* Gd2Si0.875Ge0.125O5 (space group P21/c), random alloy: DFT (r2SCAN) formation energy -3.5 eV per atom
* CaHg₃Br₈ (space group R3̄m): r²SCAN+rVV10 formation energy -1.0 eV per atom
* Mg₀.₁₂₅Zn₀.₈₇₅TiO₃ (space group R3̄), substitutionally disordered alloy: DFT (r2SCAN) formation energy -2.7 eV per atom
* Mg₀.₁₂₅Ni₀.₈₇₅TiO₃ (space group R3̄), substitutionally disordered alloy: r²SCAN+U formation energy -2.6 eV per atom
* SiP (space group C2/m): r²SCAN+rVV10 formation energy -0.2 eV per atom [lab value: SiP (Cmc21): formation enthalpy -62 kJ/mol (298 K, relative to white phosphorus)]
* Mn₃Cr(PO₄)₆ (space group R3): DFT (r2SCAN) formation energy -2.1 eV per atom
* Ca₀.₇₆₇Y₀.₂₃₃Ge (space group Cmcm), substitutionally disordered alloy: DFT (r2SCAN) formation energy -0.8 eV per atom
* rhombohedral CoZrF₆ (space group R3̄): r²SCAN+U formation energy -3.4 eV per atom